InGaZnO4 (amorphous, quench rate = 270 K/ps), Zn atom (bonded to 4 O; to 5 O without the defect; 3.60 Å from the defect) at an O vacancy (charge +2; the missing O was bonded to 1 Ga and 2 Zn; nearest metals Zn at 2.2 Å, Zn at 2.4 Å, Ga at 2.5 Å, Ga at 2.7 Å and Ga at 2.7 Å)
functional: LAK on r2SCAN geometries
remark: such values missed their lab check; a learned potential made the glass; includes a lasting rearrangement of the glass
quadrupole coupling C_Q of ⁶⁷Zn: -15.6 MHz